Calculated properties

When CH$_{3}$ adsorbed on the P-precovered (5.9 nm⁻²), Al/Rh-terminated RhAl(110) surface (1.01 nm² cell) is calculated with rev-vdW-DF2, the net charge of the adsorbed species by Bader analysis is -0.35 e, the work-function difference between the surface with and without the adsorbate is -0.52 eV and the harmonic ν$_{max}$ of the adsorbate is 3038 cm⁻¹.

When the band of the bend of OH bonded to two Al (the highest in wavenumber of 4 such; 4 modes per cell) at the reacting site after the step O-H* + MoF6 → O-MoF5* + HF on hydroxylated α-Al2O3(0001), with 15.3 bridging OH per nm² (1.4 nm² cell) is calculated with DFT (PBEsol) (remark: not checked against measurements; the product may have lower forms; rough, from few k-points), the IR intensity per cell summed over both in-plane directions is 660 km/mol.